According to DFT-r2SCAN, Heusler TiNi2Ga in Fm-3m (remark: without LO-TO splitting) has a maximum zone-center phonon frequency (no LO-TO splitting) of 259 cm⁻¹.